We ran r2SCAN meta-GGA on interstitial N in Zr2Ga3 [Fdd2] (remark: in a cell of 20 atoms) and found that its binding energy (BE) of one additional N atom is 0.52 eV and its effective volume of one added nitrogen atom is 11.3 Å3. We ran r2SCAN meta-GGA on the N$_{\mathrm{i}}$ defect in YScAl [Pnma, No. 62] and found that its binding energy (BE) of one additional N atom is 3.77 eV, its effective volume of one added nitrogen atom is -1.3 Å3 and its change in total magnetic moment of the cell on adding one N atom is 0.00 μ_B. We ran r2SCAN meta-GGA on the N$_{\mathrm{i}}$ defect in Ca$_{48}$HfAl$_{17}$ [P-1, No. 2] and found that its binding energy (BE) of one additional N atom is 4.00 eV, its effective volume of one added nitrogen atom is -7.4 Å3 and its change in total magnetic moment of the cell on adding one N atom is 3.8 μ_B. We ran r2SCAN meta-GGA on the N$_{\mathrm{i}}$ defect in Sc$_{2}$ZrGa [Pnma, No. 62] and found that its binding energy (BE) of one additional N atom is 4.14 eV, its effective volume of one added nitrogen atom is -1.0 Å3 and its change in total magnetic moment of the cell on adding one N atom is 0.00 μ_B. We ran r2SCAN meta-GGA on the N$_{\mathrm{i}}$ defect in Ti$_{20}$Ga$_{7}$Sn$_{8}$ [C2/m, No. 12] and found that its binding energy (BE) of one additional N atom is 2.85 eV, its effective volume of one added nitrogen atom is -1.6 Å3 and its change in total magnetic moment of the cell on adding one N atom is -0.28 μ_B. We ran r2SCAN meta-GGA on the N$_{\mathrm{i}}$ defect in L12 ScAl$_{3}$ and found that its binding energy (BE) of one additional N atom is 0.59 eV, its effective volume of one added nitrogen atom is 5.4 Å3 and its change in total magnetic moment of the cell on adding one N atom is 0.00 μ_B. We ran r2SCAN meta-GGA on the N$_{\mathrm{i}}$ defect in ScMg$_{2}$Si$_{2}$ [P4/mbm, No. 127] and found that its binding energy (BE) of one additional N atom is 2.09 eV, its effective volume of one added nitrogen atom is 1.9 Å3 and its change in total magnetic moment of the cell on adding one N atom is 0.00 μ_B. We ran r2SCAN meta-GGA on the N$_{\mathrm{i}}$ defect in La$_{8}$PdGe$_{5}$ [I-4, No. 82] and found that its binding energy (BE) of one additional N atom is 1.43 eV, its effective volume of one added nitrogen atom is 1.3 Å3 and its change in total magnetic moment of the cell on adding one N atom is 0.00 μ_B. We ran r2SCAN meta-GGA on the N$_{\mathrm{i}}$ defect in Ti$_{2}$Ni$_{3}$ [Cmcm, No. 63] (remark: in a cell of 20 atoms) and found that its binding energy (BE) of one additional N atom is 2.41 eV and its effective volume of one added nitrogen atom is 4.7 Å3. We ran r2SCAN meta-GGA on interstitial N in Er4Mg3Si2 [P2/m] (remark: 4f moments left out) and found that its binding energy (BE) of one additional N atom is 3.85 eV, its effective volume of one added nitrogen atom is 0.7 Å3 and its change in total magnetic moment of the cell on adding one N atom is 0.00 μ_B. When the N$_{\mathrm{i}}$ defect in Y$_{10}$AlGe$_{5}$ [Amm2, No. 38] is calculated with r2SCAN meta-GGA, the binding energy (BE) of one additional N atom is 3.51 eV, the effective volume of one added nitrogen atom is -6.1 Å3 and the change in total magnetic moment of the cell on adding one N atom is 0.00 μ_B. We ran r2SCAN meta-GGA on the N$_{\mathrm{i}}$ defect in Sc$_{6}$Pd$_{7}$Al$_{16}$ [Fm-3m, No. 225] and found that its binding energy (BE) of one additional N atom is 1.64 eV, its effective volume of one added nitrogen atom is 13.0 Å3 and its change in total magnetic moment of the cell on adding one N atom is 0.00 μ_B. When the N$_{\mathrm{i}}$ defect in Sc$_{2}$TiGa [P-3m1, No. 164] is calculated with r2SCAN meta-GGA, the binding energy (BE) of one additional N atom is 4.18 eV, the effective volume of one added nitrogen atom is 7.6 Å3 and the change in total magnetic moment of the cell on adding one N atom is -9.28 μ_B. When the N$_{\mathrm{i}}$ defect in Lu$_{2}$ScSi$_{2}$ [P4/mbm, No. 127] is calculated with r2SCAN meta-GGA, the binding energy (BE) of one additional N atom is 3.58 eV, the effective volume of one added nitrogen atom is 0.6 Å3 and the change in total magnetic moment of the cell on adding one N atom is -0.43 μ_B. We ran r2SCAN meta-GGA on the N$_{\mathrm{i}}$ defect in Sc$_{15}$Ga$_{5}$Sn$_{4}$ [Cmcm, No. 63] and found that its binding energy (BE) of one additional N atom is 3.75 eV, its effective volume of one added nitrogen atom is -5.3 Å3 and its change in total magnetic moment of the cell on adding one N atom is 0.22 μ_B. When the N$_{\mathrm{i}}$ defect in Sc$_{3}$Si$_{2}$ [P6$_{3}$mc, No. 186] is calculated with r2SCAN meta-GGA, the binding energy (BE) of one additional N atom is 3.59 eV, the effective volume of one added nitrogen atom is -1.9 Å3 and the change in total magnetic moment of the cell on adding one N atom is 0.00 μ_B. We ran r2SCAN meta-GGA on the N$_{\mathrm{i}}$ defect in Ti$_{3}$V$_{2}$Si$_{3}$ [P6$_{3}$/mcm, No. 193] and found that its binding energy (BE) of one additional N atom is 4.14 eV, its effective volume of one added nitrogen atom is -2.0 Å3 and its change in total magnetic moment of the cell on adding one N atom is 0.29 μ_B. When the N$_{\mathrm{i}}$ defect in Y$_{2}$ScTiGe$_{2}$ [P4$_{2}$/mmc, No. 131] is calculated with r2SCAN meta-GGA, the binding energy (BE) of one additional N atom is 3.94 eV, the effective volume of one added nitrogen atom is 2.2 Å3 and the change in total magnetic moment of the cell on adding one N atom is -1.29 μ_B.